First-principles data

| Compound | Space group | System | Theory | Remark | Specific surface energy [J/m²] |
|---|---|---|---|---|---|
| Ta₃Bi₂Tl₂CsO₁₂ | R-3m, No. 166 | (0001) surface | r2SCAN | perhaps lowered by a distortion | 0.20 |
| MoV₆Se₁₄ | R3, No. 146 | (0001) surface | r²SCAN+D4 | - | 0.16 |
| Al₂SiO₂N₂ | P4₁22, No. 91 | (110) surface | r2SCAN | - | 1.64 |
| Ac6AgS4 | I4/mmm | (112) surface | r²SCAN+rVV10 | - | 0.78 |
| Y₃Sb₅O₁₂ | I-43m, No. 217 | (211) surface | r2SCAN | - | 0.88 |
| Sr2ZnWO6 | P21/c | (100) surface | r2SCAN | perhaps lowered by a distortion | 1.07 |
| lanthanum monobismuthide (LaBi) | I4/mmm, No. 139 | (001) surface | optB86b-vdW | - | 0.09 |
| thallium(I) tungstate (Tl₂WO₄) | C2/m, No. 12 | (001) surface | r²SCAN+rVV10 | perhaps lowered by a distortion | 0.27 |